- Co4Ni3Pd (C2/m): r²SCAN C46 -52.0 GPa